{"formula": "Li3VO4", "sg": "I-43m", "xc": "G0W0+BSE", "exciton binding energy (lowest direct state) [eV]": 1.352, "lowest bright exciton energy [eV]": 3.921, "refractive index at 589 nm including excitonic effects": 2.156}
{"formula": "Fr2NiH4", "sg": "I4/mmm", "case": "at 3 GPa", "xc": "HSE06+BSE", "exciton binding energy (lowest direct state) [eV]": 1.593, "lowest bright exciton energy [eV]": 2.064, "energy at which optical absorption first reaches 10 per micrometre [eV]": 2.055}